Computed values

Compound; Space group; System; Method; Remark; Result
alpha-silicon nitride; -; Fe_Si center, on the 6c site with 4 N neighbours at a mean 1.74 Å; DFT-r2SCAN; -; "unpaired electrons (charge +2) 2; unpaired electrons (charge 0) 4; unpaired electrons (charge -1) 5; unpaired electrons (charge -2) 4; local moment on the Fe atom (charge +2, in its PAW sphere) 1.41 μB; local moment on the Fe atom (charge 0, in its PAW sphere) 3.30 μB"
zinc-blende gallium(III) phosphide; -; Hf_Ga center; DFT-r2SCAN; the spin is unsure; "unpaired electrons (charge +1) 0.0; unpaired electrons (charge 0) 1; unpaired electrons (charge -1) 2; local moment on the Hf atom (charge -1, in its PAW sphere) 0.74 μB"
PZT 50/50; R3m, rhombohedral; vanadium atom occupying a Zr lattice site; DFT-r2SCAN; -; "unpaired electrons (charge +1) 0.0; unpaired electrons (charge 0) 1; unpaired electrons (charge -1) 2; unpaired electrons (charge -2) 3; local moment on the V atom (charge 0, in its PAW sphere) 0.96 μB; local moment on the V atom (charge -1, in its PAW sphere) 1.75 μB"
cubic boron arsenide; -; Cᵢ center; DFT-r2SCAN; "the spin is unsure; a lower state may be missing"; "unpaired electrons (charge +1) 1; unpaired electrons (charge 0) 2; unpaired electrons (charge -1) 1; local moment on the C atom (charge +1, in its PAW sphere) 0.40 μB; local moment on the C atom (charge 0, in its PAW sphere) 0.37 μB; local moment on the C atom (charge -1, in its PAW sphere) 0.35 μB"
B-tantalum(V) oxide; -; Siᵢ center; DFT-r2SCAN; a lower state may be missing; "unpaired electrons (charge +4) 0.0; unpaired electrons (charge +3) 1"
alpha-aluminum trifluoride; -; Wᵢ center; DFT-r2SCAN; "the spin is unsure; a lower state may be missing"; "unpaired electrons (charge +5) 1; unpaired electrons (charge +4) 2; unpaired electrons (charge +3) 3; unpaired electrons (charge +2) 2; unpaired electrons (charge +1) 1; unpaired electrons (charge 0) 2"
cubic gallium antimonide; -; Hf_Ga center; r2SCAN+rVV10; the spin is unsure; "unpaired electrons (charge +1) 0.0; unpaired electrons (charge 0) 1; unpaired electrons (charge -1) 2; local moment on the Hf atom (charge 0, in its PAW sphere) 0.40 μB; local moment on the Hf atom (charge -1, in its PAW sphere) 0.67 μB"
A-lanthanum(III) oxide; -; Taᵢ center; DFT-r2SCAN; "the spin is unsure; a lower state may be missing"; "unpaired electrons (charge +5) 0.0; unpaired electrons (charge +3) 2; unpaired electrons (charge +1) 0.0; local moment on the Ta atom (charge +3, in its PAW sphere) 1.01 μB"
Aurivillius-phase SBT; Cmc2₁, orthorhombic; Zn_Ta center; DFT-r2SCAN; -; "unpaired electrons (charge +2) 1; unpaired electrons (charge +1) 0.0; unpaired electrons (charge 0) 1; unpaired electrons (charge -1) 0.0; unpaired electrons (charge -3) 0.0"
2H-aluminum nitride; -; Moᵢ center; DFT-r2SCAN; "the spin is unsure; a lower state may be missing; the guest may have taken a host atom's site"; "unpaired electrons (charge +5) 1; unpaired electrons (charge +4) 2; local moment on the Mo atom (charge +5, in its PAW sphere) 0.81 μB; local moment on the Mo atom (charge +4, in its PAW sphere) 1.48 μB"
Al₃YN₄; Cm, monoclinic; Zr_Al center, an ordered alloy, on the 2a site with 4 N neighbours at a mean 1.95 Å; DFT-r2SCAN; -; "unpaired electrons (charge +1) 0.0; unpaired electrons (charge 0) 1"
fluorite calcium fluoride; -; La_Ca center; DFT-r2SCAN; the spin is unsure; "unpaired electrons (charge +1) 0.0; unpaired electrons (charge 0) 1"
zinc-blende ZnSe; -; Co_Zn center; DFT-r2SCAN; -; "unpaired electrons (charge 0) 3; unpaired electrons (charge -1) 2; local moment on the Co atom (charge 0, in its PAW sphere) 2.44 μB; local moment on the Co atom (charge -1, in its PAW sphere) 1.86 μB"
monoclinic zirconium oxide; P2₁/c, monoclinic; Nb_Zr center; DFT-r2SCAN; the spin is unsure; "unpaired electrons (charge +1) 0.0; unpaired electrons (charge 0) 1; unpaired electrons (charge -1) 2; local moment on the Nb atom (charge 0, in its PAW sphere) 0.72 μB; local moment on the Nb atom (charge -1, in its PAW sphere) 1.32 μB"
GeSi₃; P4̄m2, tetragonal; F_Ge center, an ordered alloy; DFT-r2SCAN; the spin is unsure; "unpaired electrons (charge +1) 0.0; unpaired electrons (charge 0) 1; local moment on the F atom (charge 0, in its PAW sphere) 0.02 μB"
HZO; P1̄, triclinic; C_Zr center, an ordered alloy; DFT-r2SCAN; -; unpaired electrons (charge -2) 0.0